Computed values

According to r²SCAN, a single interstitial Sr atom in a-HfO₂ (q = +2, ensemble mean over amorphous models, lowest-energy site in each) (remark: this method missed its lab check; a learned potential made the glass) has a distance from Sr to its nearest atom of 2.39 Å.